Compound, Case, Theory, Remark, Final-state energy relative to the isolated neutral passivated site and gas-phase H₂O [eV]
SiO2 on Si(001), "Si dangling bond (backed by three Si, a centre of the Pb family) near the interface, 0.9 Å into the Si from interface 1, total charge 0, reaction: Si-F + H2O → Si-OH + HF", r²SCAN, one path at one site in one model; the products have a lower arrangement; not checked against measurements, 0.27
"threefold-coordinated Ge atom with one dangling bond and three Ge neighbours, near the interface between GeO₂ and Ge(001)", "0.9 Å into the Ge from interface 1, total charge 0, reaction: Ge-Cl + H2O → Ge-OH + HCl", HSE, one path at one site in one model; the products have a lower arrangement; not checked against measurements, 0.79
"threefold-coordinated Si atom with one dangling bond and three Si neighbours, near the interface between HfO₂ and Si(001)", "0.7 Å into the Si from interface 2, the lower (001) face of Si against HfO2, total charge 0, reaction: Si-F + H2O → Si-OH + HF", RPBE, one path at one site in one model; an end point may not be fully relaxed; the path dips below its end; not checked against measurements, 0.32